Calculations on gaseous Ga(allyl)2 (name: bis(allyl)gallium) with binary-encounter-Bethe (BEB) theory on G0W0 levels//ωB97X-D3(BJ) (remark: not checked against measurements) yield a total electron-impact ionization cross section at 50 eV of 19.3 Å², a total electron-impact ionization cross section at 70 eV of 20.1 Å², a total electron-impact ionization cross section at 100 eV of 19.3 Å², a total electron-impact ionization cross section at 200 eV of 15.3 Å², a total electron-impact ionization cross section at 500 eV of 9.10 Å² and a total electron-impact ionization cross section at 1000 eV of 5.60 Å². With ωB97M-V//r2SCAN+rVV10, we obtain for the ligand transfer F* + Al(CH3)3 → CH3* + AlF(CH3)2, which hands CH3 to a top Al atom (originally bonded to 3 O and 3 F; already with 2 CH3 in place of as many F) on fluorinated α-Al<sub>2</sub>O<sub>3</sub>(0001), θ(F) = 15.3 nm⁻² (cell area 1.37 nm²) (remark: not checked against measurements) an adsorption energy before reaction (negative if bound) of -0.52 eV. With HSE06//r2SCAN+rVV10, we obtain for the reaction 1/2 Cl2(g) → Cl(surface) on initially clean diamond(100)-(2×1) with symmetric dimers after adsorption of 2.0 Cl atoms per nm² (cell area 1.01 nm²) (remark: r2SCAN+rVV10 missed its lab check on metals; r2SCAN+rVV10's magnetism here may be an artefact) a mean reaction energy (from zero up to this coverage) of -2.05 eV. Calculations on a bilayer of MoSiGeN4 (N-Ge-N-Mo-N-Si-N from the bottom) on MoSi2N4 in AbBcBbA CbBaBbC stacking (sites labeled bottom to top, uppercase for anions and lowercase for cations, strained to the same lattice parameter) with HSE06-D3(BJ) on r2SCAN+rVV10 geometries (remark: not checked against measurements; sensitive to the layer spacing, which this method didn't relax) yield an energy relative to AbBcBbA BaAcAaB stacking of 54.16 meV per unit cell. Calculations on a germanium-on-indium substitution (Ge<sub>In</sub>) in Ga1 In1 O4 Zn1 (R3m, #160) (ordered host, 1×10²⁰ defects per cm³ in charge state +1, excluding free-carrier scattering) with PBEsol (partly with r2SCAN force constants) + T-matrix and Boltzmann transport (remark: the same calculation in r2SCAN missed its lab check on dopants that give free carriers; the defect's scattering is probably a little low; the real, disordered material conducts heat much less well) yield a lattice thermal conductivity at 300 K (along c) of 15.8 W/(m K). Calculations on the etch reaction MnCl2(s) + 2 H2O(g) → Mn(OH)2(g) + 2 HCl(g) of MnCl<sub>2</sub> (bulk) (R-3m) with HSE06-D3(BJ)//r2SCAN+rVV10 (remark: only r2SCAN+rVV10 has a lab check's verdict) yield an overall reaction energy per atom removed of 4.33 eV. With HSE06 hybrid DFT, we obtain for Si on Hf's site next to Ti on Hf's site in HfSiO4 (I41/amd) (charge +1, spin 1/2, about C1 symmetry, nucleus: Hf with 8 O at 2.07 to 2.48 Å, 2.16 Å from the atom with the most spin) (remark: the isotropic part lacks core polarization) an isotropic ¹⁷⁷Hf hyperfine coupling a of -16.2 MHz and an axial ¹⁷⁷Hf hyperfine coupling b (A∥ = a + 2b) of -0.60 MHz. With r2SCAN molecular dynamics, we obtain for one impact of a neutral 25 eV Ar atom on α-cristobalite SiO<sub>2</sub>(101) with 4.9 single silanols per nm², after adding 2.5 HF per nm² (incident at 90° to the surface plane, undeflected path 1.30 Å from O and 0.26 Å from Si, respectively 1.1 and 2.1 Å beneath the highest host atom, depth positive below that atom, target temperature 0 K) (remark: one trajectory, not a mean) a depth of the projectile (at 38.7 fs) of 0.37 Å, a depth of the projectile (at 44.7 fs) of 0.69 Å, a depth of the projectile (at 80.7 fs) of 0.22 Å, a depth of the projectile (at 101.7 fs) of -0.31 Å, a depth of the projectile (at 121.2 fs) of -0.85 Å and a depth of the projectile (at 160.2 fs) of -1.94 Å. With r2SCAN molecular dynamics, we obtain for one impact of a neutral 25 eV Ar atom on silicon (111) terminated atop every surface silicon atom by hydrogen, with 5.2 hydrogen per nm² exchanged for fluorine (at normal incidence onto a 0 K slab, aimed 0.1 Å from the highest Si, flight line 0.10 Å from H (height 1.5 Å above the top) and 0.10 Å from Si (at the top)) (remark: not checked against measurements; one trajectory, not a mean) a kinetic energy of the reflected Ar of 1.80 eV, a share of its energy that the reflected Ar keeps of 7.2 %, a kinetic energy of the H ejected from the front of 5.14 eV, an exit angle of the H ejected from the front (from the normal) of 45 degrees, an exit angle of the reflected Ar (from the normal) of 3 degrees and a scattering angle of the reflected Ar (from its incident direction) of 177 degrees. With r2SCAN meta-GGA, we obtain for a technetium-on-zirconium substitution (Tc<sub>Zr</sub>) in m-ZrO<sub>2</sub> (spin state with total moment 2 μB for defect charge -3 and 1 μB for defect charge -4, metastable form of the defect at charge -3) (remark: one charge is never the lowest (negative U); such energies were too low in their lab check) a vertical photoionization energy (electron release from charge -4) of 1.59 eV. Calculations on NiSi<sub>2</sub>(111)/α-quartz SiO<sub>2</sub>(0001) coincidence interface with Si and O terminations respectively, Mn on a Si site (lowest-energy site, one solute atom per 0.88 nm², 7:4 surface unit cell match, twist angle 19.1°, SiO<sub>2</sub> strain 2.4% and 2.4%) with r2SCAN meta-GGA (remark: an idealized interface, with no sites tried inside the SiO2; the partner has distorted) yield a shortest Mn-Ni distance from the solute of 2.41 Å, a shortest Mn-Si distance from the solute of 2.52 Å, a Bader charge of the Mn solute of 0.76 e, a Hirshfeld magnetic moment of the Mn solute of 3.56 μB and a Voronoi volume of the Mn solute of 14.1 Å³. With r2SCAN meta-GGA, we obtain for an osmium-on-germanium substitution (Os<sub>Ge</sub>) in rutile GeO<sub>2</sub> (overall spin moment 0 μB when the defect charge is +2, 1 μB when it is +1) (remark: such energies were too low in their lab check) a vertical emission energy if radiative (electron capture at charge +2) of 1.60 eV and a vertical photoionization energy (hole release from charge +2) of 0.90 eV. With rev-vdW-DF2//r2SCAN+rVV10, we obtain for the etch step Cl2(g) → Cl (on 1 Hf and 1 O) + Cl (on 1 Hf), with the surface's Hf-O parted (Cl2 breaking its Cl-Cl bond) on bare monoclinic HfO2(-111) (1.31 nm² cell) (remark: not checked against measurements) an adsorption energy before reaction (negative if bound) of -0.66 eV and a reaction energy (from the separated reactants to the product) of -0.68 eV. With DFT (PBEsol), we obtain for interstitial B at the Σ9 (221)[1-10] symmetric tilt grain boundary in CsCl-type NiAl (0 K tensile test normal to the grain boundary with no lateral cell relaxation, one B atom for every 0.25 nm² of boundary, 56-site bicrystal model measuring 4.0 Å in its narrowest direction with a boundary every 14 Å) (remark: not checked against measurements; a lower structure of the boundary may exist) a last normal stress before it first gives way of 17.5 GPa. Calculations on interstitial H in amorphous In-Ga-Mg oxide (In:Ga:Mg = 1:1:1) (mean over samples) with DD-PBE0 (remark: a learned potential made the glass; not checked against measurements) yield a transition level below conduction band (+1/-1, between each charge's most stable site, counting only the hydride at -1) of -0.12 eV and a transition level below conduction band (+1/-1, between each charge's most stable site) of 0.27 eV. With PBEsol ΔSCF on r2SCAN geometries, we obtain for a nitrogen interstitial next to a sulfur-on-carbon substitution (N<sub>i</sub>–S<sub>C</sub>) in 4H-SiC (4H polytype, charge -1, on the C site with 4 Si at 1.88 to 1.90 Å, atom: N with 4 Si at 1.76 to 1.82 Å, part of the defect) (remark: such values missed their lab check) a core-level N 1s binding-energy shift (relative to N on C's site at charge +1) of -4.64 eV. Calculations on vacancy-mediated lithium diffusion on the magnesium sublattice in Mg1 O1 (path: the lowest for long-range travel, charge -3) with DFT (PBEsol) (remark: the pair may not be bound; not checked against measurements) yield a migration barrier of 1.38 eV. Calculations on La on Hf's site next to interstitial H in HfZrO4 (Pc) (polar orthorhombic phase, Hf and Zr in alternate (001) planes, charge +1, spin 1/2, about C1 symmetry, nucleus: Zr with 7 O at 2.02 to 2.30 Å, 4.01 Å from the atom with the most spin) with r2SCAN on HSE06 geometries (remark: a lower, rearranged state exists; the isotropic part is numerically unsure by about 3 MHz; the isotropic part lacks core polarization; in a test radical the isotropic part was over 25% off the all-electron value) yield an isotropic ⁹¹Zr hyperfine coupling a of -12.3 MHz. With BEEF-vdW on rev-vdW-DF2 geometries, we obtain for an ordered monolayer of the thiol C10H5F17S (R-SH → RS* + ½ H2, R = 1H,1H,2H,2H-perfluorodecyl) on pristine Pd(111) (packing density 2.54 molecules/nm², 1 per supercell) (remark: not checked against measurements; r2SCAN+rVV10's magnetism here may be an artefact) a reaction energy per molecule (from the uncoated surface and the gas, negative if favourable) of -1.94 eV and a work function of the uncoated surface of 5.47 eV. Calculations on Cd_Ga at an (a+c)-type threading mixed dislocation in Ga1 N1 (P6<sub>3</sub>mc, #186) (1/3⟨11-23⟩ dislocation on (1-100), line parallel to [0001], energetically preferred core among those found, defect–defect distance along the line 10.4 Å) with r2SCAN meta-GGA yield a distance from Cd to its nearest atom (in the bulk, charge -1) of 2.18 Å and a Löwdin charge of Cd (in the bulk, charge -1) of 1.54 e. With r2SCAN meta-GGA, we obtain for a substrate-free layer, 1.12 nm thick, parallel to the (10-10) plane of Mo1 P1 (P-6m2, #187) (non-symmetric slab, 8 layers of atoms, phosphorus-terminated upper face decorated with ordered oxygen adatoms at an areal density of 9.7 nm⁻²) a density of states at the Fermi level (per atom of the conductor) of 0.442 states/(eV atom). With DD-r2SCAN, we obtain for a nitrogen-on-oxygen substitution (N<sub>O</sub>) in anatase TiO<sub>2</sub> (overall spin moment 0 μB when the defect charge is +5, 1 μB when it is +4) (remark: it has rearranged away from the named sites; one charge is never the lowest (negative U)) a mass-weighted displacement ΔQ between the charge states (+5/+4) of 2.62 amu^½ Å and a largest displacement of an atom between the charge states (+5/+4) of 0.25 Å. Calculations on an O atom (in C5O5W; bonded to C; one of 3 alike) of the adsorbed product of the step W(CO)6 → W(CO)5* + CO* on bare Ru(0001) (coverage 0.99 per nm²) with r2SCAN on r2SCAN+rVV10 geometries (remark: the product may have lower forms; a charge-transfer final state, so the main line may lie higher) yield a Bader charge of O (with the core hole, counting its charge) of -0.72 e and an adsorbate's gain of Bader electrons with the core hole (which overstates the charge transfer) of 0.89. Calculations on the nearest metal to an H on metal at an O vacancy holding one H (charge -1; with two electrons trapped on metals) in In-Ga-Zn oxide (amorphous, 5:1:6 metal atomic ratio) with HSE06 ΔSCF on r2SCAN geometries (remark: not checked against measurements; a learned potential made the glass; most sites may ionize in a larger cell; some sites aren't minima in HSE06; some sites include a lasting rearrangement of the glass; most sites are probably less stable than at charge +1) yield a scatter (1σ) of the core-level Zn 2p binding-energy shift (over 13 sites where that is Zn) of 0.20 eV. With ωB97M-V/C-PCM//B3LYP-D4, we obtain for acid hydrolysis of the Si–O bond in the SiO<sub>2</sub> cluster model Si(OSiH<sub>3</sub>)F<sub>2</sub>-OSiH<sub>3</sub> by aqueous H<sub>3</sub>O⁺ (6 extra explicit H2O, [etchant] = 1 M, associative pathway) (remark: this method missed its lab check; the change with temperature is unreliable; probably too high, as the hydronium must stay beside the bond) a log10 of the Eyring rate per bond in s⁻¹ (80 °C, 1 mol/L of etchant) of 0.2 and a log10 of the Eyring rate per bond in s⁻¹ (160 °C, 1 mol/L of etchant) of 0.4. With transition-state theory on r2SCAN+rVV10, we obtain for the reaction GaCl3(g) → GaCl2* + Cl* (dissociative adsorption; GaCl2 goes to the As atom and Cl to the In atom) at two bonded surface atoms (bare In and bare As) on clean (110) face of InAs (surface supercell of 1.57 nm²) (remark: this method missed its lab check on barriers) a log10 of the rate constant of crossing the barrier in s⁻¹ (from the adsorbed state, 400 °C) of 6.5, a log10 of the rate constant of crossing the barrier in s⁻¹ (from the adsorbed state, 550 °C) of 7.6 and a log10 of the rate constant of crossing the barrier in s⁻¹ (from the adsorbed state, 700 °C) of 8.5. Calculations on the aqueous cleavage of the Si-O bond of Si(OH)<sub>2</sub>-O in the ring Si(OH)<sub>2</sub>O(SiH<sub>2</sub>O)<sub>3</sub> (a cluster model of SiO<sub>2</sub>) by HF (3 extra explicit H2O, [etchant] = 1 M, associative pathway) with ωB97M-V/C-PCM//B3LYP-D4 (remark: this method missed its lab check) yield a Gibbs energy of the fourth transition state relative to the separated reactants (Si-O breaks, 25 °C) of 45.3 kJ/mol. With r2SCAN meta-GGA, we obtain for an O atom (bonded to 1 In and 2 Ga; 2.65 Å from the defect) at interstitial H (charge -1; as a hydroxyl; nearest metals Ga at 2.3 Å, Ga at 2.5 Å, In at 2.6 Å, In at 3.1 Å and In at 3.2 Å) in In-Ga-Zn oxide (amorphous, 3:2:1 metal atomic ratio) (remark: not checked against measurements; a learned potential made the glass; metals trap two of the electrons, and in HSE06 such forms are almost never as stable as charge +1; includes a lasting rearrangement of the glass; without the cell's charged background, about 0.2 eV higher per unit of positive charge; with the core hole its sign may differ) an initial-state O 1s binding-energy shift (relative to its element's mean in the defect-free film) of 0.45 eV and an initial-state O 1s binding-energy shift (relative to the same atom without the defect) of 0.07 eV. With LAK on r2SCAN geometries, we obtain for an O atom (bonded to 2 In and 1 Ga at 1.85 to 2.21 Å) in In-Ga-Zn oxide (amorphous, 2:3:1 metal atomic ratio) (no defects, quench #3) (remark: such values missed their lab check; a learned potential made the glass) a quadrupole coupling C_Q of ¹⁷O of 4.30 MHz. Calculations on a SnSSe (Se-Sn-S from the bottom) on PtSe<sub>2</sub> bilayer with the top layer displaced halfway from the AbC AcB toward the AbC BaC stacking (sites labeled bottom to top, uppercase for anions and lowercase for cations, strained to the same lattice parameter) with rev-vdW-DF2 (remark: not checked against measurements; sensitive to the choice of valence shells) yield an energy relative to AbC AcB stacking of 15.36 meV per unit cell and an interlayer spacing between the facing atomic planes of 3.090 Å. Calculations on the product complex of the gas-phase abstraction Ir(MeCp)(chd) + F → Ir(cyclo[C(CH2)CHCHCHCH])(chd) + HF (doublet; chd: 1,3-cyclohexadiene) with PBE0-D3(BJ)//ωB97X-D3(BJ) (remark: not checked against measurements) yield an enthalpy at 298 K relative to the separated reactants of -207.5 kJ/mol. Calculations on the second transition state in the aqueous cleavage of the Si-O bond of Si(OSiH3)(OH)2-OH (a cluster model of SiO2) by HF with HCl (3 further explicit waters, etchant at 1 mol/L, its parts already together, associative path; at this point: Si-O breaks) with B3LYP-D4/C-PCM yield a Si-O distance (bond to the leaving group) of 2.230 Å and a magnitude of the imaginary frequency of 124 cm-1.